DFT results

GeAs<sub>4</sub>STe<sub>6</sub> (space group P-3m1, #164) was studied in r2SCAN+SOC (remark: doubtful: it includes the strain energy of another functional's geometry), where its ΔE<sub>f</sub> equals 0.01 eV per atom.